Calculations on Ni3Bi2Te2 [C2/m, No. 12] with r²SCAN+rVV10 yield a layer thickness between outermost nuclei of 4.26 Å, a layer spacing in the crystal of 6.96 Å and a shortest contact between layers of 3.81 Å.

Calculations on C7H6CuN5 [P21, No. 4] with r²SCAN+rVV10 yield a layer thickness between outermost nuclei of 8.22 Å, a layer spacing in the crystal of 7.18 Å and a shortest contact between layers of 2.31 Å.

Calculations on InSe [P-6m2, No. 187] with r²SCAN+rVV10 yield a layer thickness between outermost nuclei of 5.33 Å, a layer strain when freed of -0.3 %, a layer spacing in the crystal of 8.42 Å and a shortest contact between layers of 3.87 Å.

With r²SCAN+rVV10, we obtain for TiTaSe4 [P2/m, No. 10] a layer thickness between outermost nuclei of 3.19 Å, a layer strain when freed of 0.0 %, a layer spacing in the crystal of 6.36 Å and a shortest contact between layers of 3.76 Å.

With r²SCAN+rVV10, we obtain for ZrS2 [P63mc, No. 186] a layer thickness between outermost nuclei of 2.88 Å, a layer strain when freed of 0.0 %, a layer spacing in the crystal of 5.93 Å and a shortest contact between layers of 3.71 Å.

With r²SCAN+rVV10, we obtain for Ba6Au2Al [Fmmm, No. 69] a layer thickness between outermost nuclei of 3.92 Å, a layer spacing in the crystal of 7.61 Å and a shortest contact between layers of 4.68 Å.

With r²SCAN+rVV10, we obtain for CdIn2F4 [I4/mmm, No. 139] a layer thickness between outermost nuclei of 5.60 Å, a layer strain when freed of -0.6 %, a layer spacing in the crystal of 7.68 Å and a shortest contact between layers of 3.47 Å.

Calculations on KNbOBr4 [C2, No. 5] with r²SCAN+rVV10 yield a layer thickness between outermost nuclei of 3.61 Å, a layer strain when freed of 0.0 %, a layer spacing in the crystal of 6.30 Å and a shortest contact between layers of 3.78 Å.

With r²SCAN+rVV10, we obtain for P2S3 [P21/c] a layer thickness between outermost nuclei of 2.40 Å, a layer spacing in the crystal of 4.80 Å and a shortest contact between layers of 3.32 Å.

Calculations on AgI2Cl4 [Imm2, No. 44] with r²SCAN+rVV10 yield a layer thickness between outermost nuclei of 3.17 Å, a layer spacing in the crystal of 4.60 Å and a shortest contact between layers of 3.46 Å.

Calculations on ZrTeSe [P3m1, No. 156] with r²SCAN+rVV10 yield a layer thickness between outermost nuclei of 3.31 Å, a layer strain when freed of 0.2 %, a layer spacing in the crystal of 6.49 Å and a shortest contact between layers of 3.88 Å.

With r²SCAN+rVV10, we obtain for C3HF6KO4S2 [C2/c, No. 15] a layer thickness between outermost nuclei of 9.32 Å, a layer spacing in the crystal of 10.87 Å and a shortest contact between layers of 2.65 Å.

With r²SCAN+rVV10, we obtain for HgSn2As2 [R-3m, No. 166] a layer thickness between outermost nuclei of 6.70 Å, a layer strain when freed of 0.0 %, a layer spacing in the crystal of 9.06 Å and a shortest contact between layers of 3.23 Å.

Calculations on CuSbSe2 [Pnma, No. 62] with r²SCAN+rVV10 yield a layer thickness between outermost nuclei of 5.44 Å, a layer spacing in the crystal of 7.46 Å and a shortest contact between layers of 3.21 Å.

With r²SCAN+rVV10, we obtain for Sr2NiIr [R3m] a layer thickness between outermost nuclei of 3.80 Å, a layer strain when freed of 1.3 %, a layer spacing in the crystal of 8.03 Å and a shortest contact between layers of 4.70 Å.

With r²SCAN+rVV10, we obtain for AsSe2 [C2, No. 5] a layer thickness between outermost nuclei of 3.03 Å, a layer spacing in the crystal of 4.94 Å and a shortest contact between layers of 3.34 Å.

Calculations on CaPS4 [P-1, No. 2] with r²SCAN+rVV10 yield a layer thickness between outermost nuclei of 4.39 Å, a layer spacing in the crystal of 5.88 Å and a shortest contact between layers of 3.35 Å.

With r²SCAN+rVV10, we obtain for YCo [R-3m, No. 166] a layer thickness between outermost nuclei of 3.57 Å, a layer strain when freed of 1.3 %, a layer spacing in the crystal of 6.89 Å and a shortest contact between layers of 3.85 Å.

Calculations on PdSe2Cl2 [C2/m, No. 12] with r²SCAN+rVV10 yield a layer thickness between outermost nuclei of 4.34 Å, a layer spacing in the crystal of 6.51 Å and a shortest contact between layers of 3.50 Å.

With r²SCAN+rVV10, we obtain for CAs2O5 [P1] a layer thickness between outermost nuclei of 3.09 Å, a layer spacing in the crystal of 3.92 Å and a shortest contact between layers of 2.78 Å.

Calculations on LuBr3 [R-3, No. 148] with r²SCAN+rVV10 yield a layer thickness between outermost nuclei of 3.15 Å, a layer strain when freed of 0.3 %, a layer spacing in the crystal of 6.31 Å and a shortest contact between layers of 3.89 Å.